Calculated properties

crystal	symmetry	case	method	remark	result
WPtNi2	I-4m2	(100) facet, 7.3 Å thick layer	vdW-DF-C09	-	WF 4.89 eV
HfZr3CN3	Pm-3m	neutral antisite nitrogen on the carbon sublattice (NC), calculated in a cell of 32 atoms	HSE06	-	density of states N(E) averaged over approximately EF ± 0.4 eV 0.265 states/eV per atom
HfTi2SiC4	P3m1	(11-20) facet, 6.7 Å thick layer	PBEsol	-	ionization potential 3.99 eV
In2Au2Sn	P-3m1	Li substituting for Au, 1 in 12	HSE06	-	density of states N(E) averaged over approximately EF ± 0.4 eV 0.329 states/eV per atom
AuAlS2	Ibam	-	r2SCAN+D3(BJ)	-	formation enthalpy -0.86 eV atom⁻¹
MnCoGa2	I4/mmm	neutral manganese vacancy (VMn), relative to the pure elements, supercell of 32 atoms	SevenNet-l3i5 (machine-learned potential)	doubtful: it relaxed to a cell whose proportions differ from the given one's by over 8%	formation energy -0.47 eV
Si7C3	Cm	-	r2SCAN	-	lattice parameter a 11.31 Å; b lattice parameter 3.323 Å; c lattice constant 8.516 Å
WMoIrAg	-	(001) film, about 10 Å thick (on the ordered crystal's own axes), with Ta for the outermost Mo	rev-vdW-DF2	-	WF 4.19 eV
TiVO4	C2/m	(001) facet, 6.2 Å thick layer	r2SCAN	-	γ_surf 0.72 J m-2
Fe2Pt5Ni3	P4/mmm	-	HISS	-	density of states N(E) averaged over approximately EF ± 0.2 eV 0.304 states/eV per atom; spin polarization near the Fermi level -34.11 %; largest on-site spin moment 3.467 Bohr magnetons
Ta3NbZn4	I4mm	-	mBEEF	-	density of states N(E) averaged over approximately EF ± 0.4 eV 0.774 states/eV per atom; mixing enthalpy with respect to P4/nmm TaZn and P4/nmm NbZn -0.335 meV per atom
HfNb2C3	P-3m1	tantalum atom occupying a niobium lattice site (TaNb), 1 of 8 replaced	r2SCAN	-	lattice parameter a 3.206 Å; c lattice constant 7.834 Å; average distance from the dopant site to its 6 nearest neighbors 2.239 Å; volumetric strain based on volume per atom -0.117 %
tin(II) oxalate (SnC2O4)	C2/c	arsenic atom occupying a tin lattice site (AsSn), 1 of 6 replaced	AK13	-	total magnetic moment per cell 1 Bohr magnetons; largest on-site spin moment 0.093 Bohr magnetons
ScAgGa	P-62m	(10-10) facet, 6.4 Å thick layer	r2SCAN+D3(BJ)	-	WF 3.94 eV
MnAl2Ga	P4_2/mnm	-	PBEsol+SOC	-	magnetic moment 0.25 Bohr magnetons per atom
InSnBr3	R3c	(11-20) surface, 15.9 Å film	HISS	-	calculated smallest valence-to-conduction band gap at the same k-point 2.789 eV